Simulation summary

Q: What does r2SCAN give for Co on the Ru sublattice at the Σ9 (221)[1-10] symmetric tilt GB of CsCl-ordered RuAl (0.80 nm² per solute atom) (remark: not checked against measurements)?
A: The E_seg at the most stable segregation site, relative to a substitutional site in bulk RuAl (negative if bound) is -0.18 eV.